First-principles data

DFT-r2SCAN predicts that ZrNbMo (space group Imma, #74) has an EPC constant λ of 0.421 and an average distance an electron travels between collisions at 300 K of 4.995 nm.

DFT-r2SCAN predicts that MoAl7 (space group P2/m) (remark: doubtful) has an EPC constant λ of 1.188.

DFT-r2SCAN gives Ni6Zn2C (space group Fm-3m, #225) an EPC constant λ of 0.069 and an average distance an electron travels between collisions at 300 K of 30.68 nm.

DFT-r2SCAN gives Ba2TiNbO6 (space group Fm-3m, #225) (pressurized to 2 GPa) an EPC constant λ of 0.192 and an average distance an electron travels between collisions at 300 K of 12.38 nm.

DFT-r2SCAN gives NbWMo2Si8 (space group Pmmm, #47) an EPC constant λ of 0.236 and an average distance an electron travels between collisions at 300 K of 10.65 nm.

DFT-r2SCAN gives beryllium (space group P63/mmc, #194) (+5.4% [0001]/[11-20] shear strain) an EPC constant λ of 0.182 and an average distance an electron travels between collisions at 300 K of 60.00 nm. When unstrained Be (P63/mmc) is measured, the electron–phonon coupling constant is 0.23 (by McMillan's formula).

DFT-r2SCAN predicts that SrZnInAl2 (space group Imm2, #44) (cell parameters taken from SrZnInGa2) has an EPC constant λ of 0.252 and an average distance an electron travels between collisions at 300 K of 17.32 nm.

DFT-r2SCAN gives VW2CN2 (space group Amm2) (on the lattice of NbW2CN2) an EPC constant λ of 0.479 and an average distance an electron travels between collisions at 300 K of 5.148 nm.

DFT-r2SCAN gives TaW5 (space group Cmmm) an EPC constant λ of 0.201 and an average distance an electron travels between collisions at 300 K of 23.24 nm.

DFT-PBEsol gives C54 titanium disilicide (space group Fddd, #70) ((100)-plane biaxial strain: +1.6%) an EPC constant λ of 0.287 and an average distance an electron travels between collisions at 300 K of 11.11 nm.

DFT-r2SCAN gives Sc3AlO (space group Pm-3m, #221) (cell parameters taken from Sc3GaO) an EPC constant λ of 0.384 and an average distance an electron travels between collisions at 300 K of 4.878 nm.

DFT-r2SCAN predicts that TaMo2 (space group Cmme, #67) has an EPC constant λ of 0.281 and an average distance an electron travels between collisions at 300 K of 14.87 nm.

DFT-r2SCAN predicts that V3Ru (space group Pm-3n, #223) (cell parameters taken from V3Co) has an EPC constant λ of 0.505 and an average distance an electron travels between collisions at 300 K of 3.918 nm.

DFT-r2SCAN gives TaV5 (space group Cmmm, #65) (remark: doubtful) an EPC constant λ of 1.712 and an average distance an electron travels between collisions at 300 K of 1.156 nm.

DFT-r2SCAN gives TiRh2Al3 (space group Pm, #6) an EPC constant λ of 0.405 and an average distance an electron travels between collisions at 300 K of 4.516 nm.